Simulation summary

transition-state theory on r2SCAN+rVV10 predicts that a single W adatom on the Ru(0001) surface whose outermost layer is one-quarter Ir (remark: not checked against measurements; the added element's arrangement is assumed) has a rate per path of hopping in the easiest direction (25 °C) of 0.72 s⁻¹, a rate per path of hopping in the easiest direction (100 °C) of 240 s⁻¹, a rate per path of hopping in the easiest direction (250 °C) of 180000 s⁻¹ and a rate per path of hopping in the easiest direction (400 °C) of 7e+06 s⁻¹.